Task: estimate the rev-vdW-DF2 result for the reaction HfCp(NH)* + H* → Hf(NH)* + CpH* on Hf/N-terminated HfN(100) (remark: the saddle is only one stage's, and another may be higher; DFT didn't follow the whole path).
Answer: stretched Hf-C bond length in the TS geometry (bond breaking) 3.63 Å, C-H bond length in the transition state (forming bond) 1.12 Å, abs(ν_imag) at the TS, rigid slab 96 cm⁻¹, net QTAIM charge on the adsorbate in the transition state -1.30 e and ZPVE correction to the forward barrier height 0.04 eV